DFT results

At the HSE06-D3(BJ)//r2SCAN+rVV10 with a ωB97M-V cluster correction level, the reaction SiCl4(g) → SiCl3* + Cl* (dissociative adsorption) at two bonded surface atoms (bare Si and bare Si) on Si(110) surface with its remaining dangling bonds terminated by H (surface supercell of 1.25 nm²) (remark: not checked against measurements) shows an adsorption energy of the reactant before it reacts (negative values mean binding) of -0.48 eV and a product energy referenced to the separated reactants of -2.37 eV.

According to HSE06-D3(BJ)//r2SCAN+rVV10 with a CCSD(T) cluster correction, the etch step (*O)2SiF2 + H2O(g) → (*O)SiF2(OH) + *OH (H2O breaking the Si-O back bond; once the site has reacted with 1 HF) on a-SiO₂ with a free-OH surface coverage of 1.4 groups/nm² (central Si with r(Si–F) = 1.58, 1.58 Å and r(Si–O) = 1.59, 1.60 Å before reaction, scissile bond 1.60 Å, A_cell = 1.45 nm²) (remark: not checked against measurements; one patch of a glass that a learned potential made; one site of one small amorphous model; the surface is metastable, as it has a lower form) has a ΔE_ads prior to reaction (< 0 when bound) of -0.35 eV and a relative energy of the product (separated reactants = 0) of -0.03 eV.